DFT results

At the HSE06 on r²SCAN+rVV10 geometries level, bilayer MoSSe with the Se–Se interface (S–Mo–Se/Se–Mo–S) and AbA BcB stacking (under a vertical pressure of 2 GPa, sites lettered from the bottom, anions in capitals) (remark: not checked against measurements) shows an energy splitting of the two highest occupied bands at K of 70 meV and a difference in mean electrostatic potential at the atomic sites (upper layer minus lower) of -54.6 mV.